{"compound": "polar dissociation of an isolated VOBr molecule to VBr⁺ and O⁻ by electron impact", "method": "CCSD(T)//ωB97X-D3(BJ)", "remark": "not checked against measurements; some of this molecule's thresholds have a large triples correction", "thermochemical reaction threshold ΔE(0 K) [eV]": 12.74}
{"compound": "the gas-phase dissociative electron attachment e⁻ + Ni(NH2)2 → Ni(NH2) + NH2⁻", "method": "B2GP-PLYP-D3(BJ)//ωB97X-D3(BJ)", "remark": "not checked against measurements; spin-contaminated; an electronic state is unsure", "thermochemical reaction threshold ΔE(0 K) [eV]": 3.15}